DFT results

amorphous SiO₂ surface at a coverage of 4.1 OH per nm², C atom (in a molecule with no bond to the surface; bonded to 2 C and Si) of intact adsorbed SiPh(OMe)3, adsorbate coverage of 0.69 per nm² / r2SCAN ΔSCF on r2SCAN+rVV10 geometries (remark: not checked against measurements; one small patch, and a learned potential made the glass; the surface is metastable, as it has a lower form) / core-level C 1s binding-energy shift (relative to C bonded to 2 C and Si in gaseous SiPh(OMe)3): -0.18 eV / initial-state part of the C 1s shift (relative to C bonded to 2 C and Si in gaseous SiPh(OMe)3): 0.53 eV / final-state (screening) part of the C 1s shift (relative to C bonded to 2 C and Si in gaseous SiPh(OMe)3): -0.71 eV
Mo(110)-(2×1) with 0.5 ML of O in threefold hollow sites, C atom (in C2H5O; bonded to 2 H, O and C) of reacted Si(OEt)4 (split into C6H15O3Si (on Mo and O) and C2H5O (on Mo)), adsorbate coverage of 0.89 per nm² / PBEsol ΔSCF on r2SCAN+rVV10 geometries (remark: not checked against measurements; other products may be lower) / core-level C 1s binding-energy shift (relative to C bonded to 2 H, O and C in gaseous Si(OEt)4, after adding the adsorbate-free surface's work function): -0.74 eV
SiO2 on the polar faces of 4H-SiC (model 4), C atom (bonded to 1 H at 1.09 Å and 3 C at 1.64 Å; 0.9 Å into the 4H-SiC from the interface at the Si face (0001) of 4H-SiC) in a stack / r2SCAN ΔSCF on HSE06 geometries (remark: atoms' shifts narrowly missed their lab check; one small model of the interface) / ΔEB(C 1s) referenced to the average line position inside the 4H-SiC layer: 2.78 eV
bare Ru(0001), C atom (in C5H4; bonded to 2 C, and to 3 Ru of the surface) of the adsorbed product of the step C5H5* → C5H4* + H* (earlier: Cp is adsorbed alone), coverage 0.99 per nm² / r2SCAN ΔSCF on r2SCAN+rVV10 geometries (remark: not checked against measurements; the product may have lower forms) / core-level C 1s binding-energy shift (relative to C bonded to H and 2 C in gaseous CpH, 1.35 and 1.46 Å from its heavy neighbours, after adding the adsorbate-free surface's work function): -1.54 eV / initial-state part of the C 1s shift (relative to C bonded to H and 2 C in gaseous CpH, 1.35 and 1.46 Å from its heavy neighbours, after adding the adsorbate-free surface's work function): 2.16 eV / final-state (screening) part of the C 1s shift (relative to C bonded to H and 2 C in gaseous CpH, 1.35 and 1.46 Å from its heavy neighbours, after adding the adsorbate-free surface's work function): -3.70 eV
hydrogen-passivated Si(100)-2×1 surface with a single H on every dimer atom, C atom (in C2H6Al; bonded to 3 H and Al; one of 2 alike) of reacted AlHMe2 (inserted into a surface Si-Si bond), adsorbate coverage of 0.85 per nm² / r2SCAN ΔSCF on r2SCAN+rVV10 geometries (remark: not checked against measurements; other products may be lower) / core-level C 1s binding-energy shift (relative to C bonded to 3 H and Al in gaseous AlHMe2): -1.65 eV / initial-state part of the C 1s shift (relative to C bonded to 3 H and Al in gaseous AlHMe2): 0.02 eV / final-state (screening) part of the C 1s shift (relative to C bonded to 3 H and Al in gaseous AlHMe2): -1.67 eV
alpha-Al2O3 [R-3c], C on Al's site next to C on O's site, charge -1, atom: C with 1 C at 1.32 Å and 2 O at 1.43 to 1.46 Å, part of the defect / HSE06 ΔSCF on r2SCAN geometries (remark: such values missed their lab check) / ΔEB(C 1s) relative to C_Al (q = +1): -5.24 eV
pristine CoSi₂(111) terminated by a complete Si–Co–Si triple layer, C atom (in CO; bonded to O, and to Co of the surface) of reacted Mo(CO)6 (split into C5MoO5 (on Co and Si) and CO (on Co)), adsorbate coverage of 0.91 per nm² / RPBE ΔSCF on r2SCAN+rVV10 geometries (remark: not checked against measurements; other products may be lower) / chemical shift ΔEb of the C 1s photoelectron line after adding the work function of the surface without adsorbates, taking C attached to O and Mo in gas-phase Mo hexacarbonyl as zero: -2.17 eV
bare AlN(10-10), C atom (bonded to 2 C and O) of intact adsorbed acetylacetone (enol), coverage 1.08 per nm² / PBEsol ΔSCF on r2SCAN+rVV10 geometries (remark: not checked against measurements; at best metastable, as a reacted form is lower) / C 1s core-level shift relative to C bonded to O and 2 C in gas-phase Hacac (heavy-atom neighbors at 1.25, 1.43 and 1.50 Å): -1.83 eV
bare, unpassivated (110) RuAl, C atom (bonded to 2 H, C and Al, and to Ru of the surface; C-C 1.53 Å, C-Al 2.20 Å, C-surface Ru 2.32 Å) of intact adsorbed AlEt3, adsorbate coverage of 1.00 per nm² / PBEsol ΔSCF on r2SCAN+rVV10 geometries (remark: not checked against measurements) / core-level C 1s binding-energy shift (relative to C bonded to 2 H, C and Al in gaseous AlEt3, after adding the adsorbate-free surface's work function): -0.48 eV
bare Ta(110), C atom (in C2H5S; bonded to 2 H, C and S) of reacted EtSH (split into C2H5S (on Ta) and H (on Ta)), coverage 0.81 per nm² / r2SCAN ΔSCF on r2SCAN+rVV10 geometries (remark: not checked against measurements; other products may be lower) / core-level C 1s binding-energy shift (relative to C bonded to 2 H, C and S in gaseous EtSH, after adding the adsorbate-free surface's work function): -1.65 eV / initial-state part of the C 1s shift (relative to C bonded to 2 H, C and S in gaseous EtSH, after adding the adsorbate-free surface's work function): 1.21 eV / final-state (screening) part of the C 1s shift (relative to C bonded to 2 H, C and S in gaseous EtSH, after adding the adsorbate-free surface's work function): -2.86 eV
amorphous Si₃N₄ with areal densities of 4.3 × 10¹⁴ NH₂/cm² and 4.3 × 10¹⁴ NH/cm², C atom (bonded to 3 H and C; one of 2 alike) of intact adsorbed AlMe2(OiPr), adsorbate coverage of 0.86 per nm² / r2SCAN ΔSCF on r2SCAN+rVV10 geometries (remark: not checked against measurements; one small patch, and a learned potential made the glass; the surface is metastable, as it has a lower form) / chemical shift of the C 1s binding energy against C with 3 H and one C as neighbours in the free AlMe2(OiPr) molecule: -1.85 eV / initial-state part of the C 1s shift (relative to C bonded to 3 H and C in gaseous AlMe2(OiPr)): -0.83 eV / final-state (screening) part of the C 1s shift (relative to C bonded to 3 H and C in gaseous AlMe2(OiPr)): -1.02 eV
hydroxylated monoclinic HfO2(-111), with 2.3 terminal OH and 2.3 bridging OH per nm², C atom (bonded to 3 H and N; one of 10 alike) of intact adsorbed Ta(NMe2)5, coverage 0.76 per nm² / r2SCAN ΔSCF on r2SCAN+rVV10 geometries (remark: not checked against measurements; at best metastable, as a reacted form is lower) / core-level C 1s binding-energy shift (relative to C bonded to 3 H and N in gaseous Ta(NMe2)5): -0.63 eV / initial-state part of the C 1s shift (relative to C bonded to 3 H and N in gaseous Ta(NMe2)5): 0.14 eV / final-state (screening) part of the C 1s shift (relative to C bonded to 3 H and N in gaseous Ta(NMe2)5): -0.77 eV
clean monoclinic ZrO₂(1̄11) surface, C atom (in C4F4; bonded to 2 C and F) of reacted hexafluorobutadiene (split into C4F4 (on O and Zr) and 2 × F (on Zr)), adsorbate coverage of 0.75 per nm² / HSE06 ΔSCF on r2SCAN+rVV10 geometries (remark: not checked against measurements; other products may be lower) / core-level C 1s binding-energy shift (relative to C bonded to 2 C and F in gaseous C4F6): -1.77 eV
bare, unpassivated (100) TiN, C atom (in C9H24HfN3; bonded to 2 H, N and C; one of 3 alike) of the adsorbed product of the step Hf(NEtMe)4 → Hf(NEtMe)3* + NEtMe*, adsorbate coverage of 0.86 per nm² / RPBE ΔSCF on r2SCAN+rVV10 geometries (remark: not checked against measurements; the product may have lower forms; the hole is probably overscreened in this small cell) / core-level C 1s binding-energy shift (relative to C bonded to 2 H, N and C in gaseous Hf(NEtMe)4, after adding the adsorbate-free surface's work function): -1.48 eV
pristine (010) facet of Pnma NiSi (smallest lattice constant b), C atom (in C2H5; bonded to 2 H and C, and to Si of the surface; one of 2 alike) of reacted GaEt3 (split into C2H5Ga (on Ni) and 2 × C2H5 (on Si)), adsorbate coverage of 0.89 per nm² / PBEsol ΔSCF on r2SCAN+rVV10 geometries (remark: not checked against measurements; the thin slab distorts; the surface is metastable, as it has a lower form; other products may be lower) / core-level C 1s binding-energy shift (relative to C bonded to 2 H, C and Ga in gaseous GaEt3, after adding the adsorbate-free surface's work function): -1.05 eV
clean Cu(111), C atom (in CCl2; bonded to 2 Cl) of reacted CCl4 (split into CCl2 (on Cu) and 2 × Cl (on Cu)), adsorbate coverage of 1.14 per nm² / PBEsol ΔSCF on r2SCAN+rVV10 geometries (remark: not checked against measurements; other products may be lower) / C 1s chemical shift from carbon bonded to 4 Cl in the free CCl₄ molecule, vacuum-referenced by adding the adsorbate-free surface's work function: -7.28 eV
clean surface of InGaZnO₄ in the amorphous phase, C atom (bonded to 3 H and N; one of 8 alike) of intact adsorbed Ti(NMe2)4, adsorbate coverage of 0.86 per nm² / r2SCAN ΔSCF on r2SCAN+rVV10 geometries (remark: not checked against measurements; one small patch, and a learned potential made the glass; at best metastable, as a reacted form is lower) / C 1s core-level shift (CLS) referenced to C bonded to 3 H and N in a free Ti(NMe2)4 molecule: 0.29 eV / initial-state part of the C 1s shift (relative to C bonded to 3 H and N in gaseous Ti(NMe2)4): 1.37 eV / final-state (screening) part of the C 1s shift (relative to C bonded to 3 H and N in gaseous Ti(NMe2)4): -1.08 eV
cubic diamond (carbon), N–Si complex (N_C–Si_C), charge -1, atom: C with 3 C at 1.52 to 1.53 Å and 1 Si at 1.81 Å, 1.8 Å from the defect / PBEsol ΔSCF on r2SCAN geometries (remark: such values missed their lab check) / C 1s XPS chemical shift relative to the defect-free host: -2.18 eV
HfZrO4 [Pc], C on O's site next to a vacancy of O, polar orthorhombic phase, Hf and Zr in alternate (001) planes, charge +2, on the O site with 2 Hf at 2.04 to 2.14 Å and 1 Zr at 2.17 Å and the O site with 2 Zr at 2.03 to 2.16 Å and 1 Hf at 2.13 Å, atom: C with 1 O at 1.57 Å, 1 Zr at 2.17 Å and 2 Hf at 2.17 to 2.32 Å, part of the defect / r2SCAN ΔSCF (remark: such values missed their lab check) / ΔEB(C 1s) relative to C_O (q = -2): 3.17 eV / initial-state contribution to the C 1s core-level shift relative to substitutional C on the O site in charge state -2: 3.01 eV / final-state screening term in ΔEB(C 1s) relative to C_O(q = -2): 0.16 eV
4H-carborundum [P6₃mc, hexagonal], F–vacancy complex (F_C–V_C), 4H polytype, charge +1, on the C site with 4 Si at 1.89 Å and the C site with 4 Si at 1.88 to 1.90 Å, atom: C with 4 Si at 1.89 to 1.96 Å, 2.9 Å from the defect / r2SCAN ΔSCF (remark: such values missed their lab check) / carbon 1s core-electron binding energy minus its value at the same site in the defect-free lattice: 0.57 eV / C 1s BE shift referenced to the mean over C sites in the pristine host: 0.59 eV / initial-state contribution to the C 1s core-level shift relative to the same site in the perfect crystal: 0.75 eV / final-state contribution to the C 1s core-level shift relative to the same site in the perfect crystal: -0.18 eV
clean Rh(111), C atom (bonded to 3 H and N; one of 8 alike) of intact adsorbed Sn(NMe2)4, adsorbate coverage of 1.01 per nm² / RPBE ΔSCF on r2SCAN+rVV10 geometries (remark: not checked against measurements; partly dissociated, with a bond stretched by over 18%; at best metastable, as a reacted form is lower; the hole is probably overscreened in this small cell; a charge-transfer final state, so the main line may lie higher) / C 1s BE shift vs. C bonded to 3 H and N in Sn(NMe2)4(g) (WF of adsorbate-free surface added): -0.74 eV
bare NiAl(110), C atom (bonded to 2 O and C) of intact adsorbed EtCOOH, coverage 1.08 per nm² / PBEsol ΔSCF on r2SCAN+rVV10 geometries (remark: not checked against measurements) / ΔBE (C 1s, adsorbate-free surface WF added) vs. C bonded to 2 O and C in EtCOOH gas: -2.38 eV
clean C54-TiSi₂(001), C atom (bonded to 3 H and C; 2.7 Å above the adsorbate-free surface's top heavy atom) of intact adsorbed AlEt3, adsorbate coverage of 0.64 per nm² / r2SCAN ΔSCF on r2SCAN+rVV10 geometries (remark: not checked against measurements; the thin slab distorts; the surface is metastable, as it has a lower form) / core-level C 1s binding-energy shift (relative to C bonded to 3 H and C in gaseous AlEt3, after adding the adsorbate-free surface's work function): -1.59 eV / initial-state part of the C 1s shift (relative to C bonded to 3 H and C in gaseous AlEt3, after adding the adsorbate-free surface's work function): 0.87 eV / final-state (screening) part of the C 1s shift (relative to C bonded to 3 H and C in gaseous AlEt3, after adding the adsorbate-free surface's work function): -2.46 eV
Ir(111) surface with a 1/4 ML (2×2) oxygen overlayer in fcc hollow sites, C atom (bonded to 3 H and C; one of 2 alike) of intact adsorbed acetylacetone (enol), adsorbate coverage of 0.98 per nm² / PBEsol ΔSCF on r2SCAN+rVV10 geometries (remark: not checked against measurements; a bond of the surface opens) / core-level C 1s binding-energy shift (relative to C bonded to 3 H and C in gaseous Hacac, 1.49 Å from its heavy neighbour, after adding the adsorbate-free surface's work function): -1.25 eV
hydroxylated (111) surface of MgO with a bridging OH coverage of 13.1 nm⁻², C atom (in C6H6N; bonded to H and 2 C; one of 5 alike) of the adsorbed product of the step OH* + aniline → NHPh* + H2O, adsorbate coverage of 1.09 per nm² / HSE06 ΔSCF on r2SCAN+rVV10 geometries (remark: not checked against measurements; the product may have lower forms) / core-level C 1s binding-energy shift (relative to C bonded to H and 2 C in gaseous aniline, 1.39 and 1.40 Å from its heavy neighbours): -2.82 eV
bare β-Ga₂O₃ (010) surface, C atom (in C5H7O2; bonded to H and 2 C) of reacted acetylacetone (enol) (split into C5H7O2 (on Ga) and H (on O)), adsorbate coverage of 0.73 per nm² / HSE06 ΔSCF on r2SCAN+rVV10 geometries (remark: not checked against measurements; the surface is metastable, as it has a lower form; other products may be lower) / ΔBE(C 1s) vs. C bonded to H and 2 C in Hacac(g): 0.51 eV
clean wurtzite ZnO(101̄0), C atom (in C2H6N; bonded to 3 H and N; C-N 1.45 Å) of the adsorbed product of the step Hf(NMe2)4 → Hf(NMe2)3* + NMe2*, adsorbate coverage of 0.75 per nm² / PBEsol ΔSCF on r2SCAN+rVV10 geometries (remark: not checked against measurements; the product may have lower forms) / shift of the carbon 1s binding energy from that of carbon bonded to 3 H and one N in tetrakis(dimethylamino)hafnium vapour: -1.05 eV